Within N12, the (11-20) facet of Nb3MoAl2C2 (P3m1, no. 156) (7.7 Å thick film) (remark: doubtful: it includes the strain energy of another functional's geometry) is found to have a surface energy of 2.92 J/m². The (110) facet of TiIrCoAl (P4mm, no. 99) (4.3 Å thick film) was studied in MACE-MPA-0 (machine-learned potential), where its surface energy equals 1.79 J/m².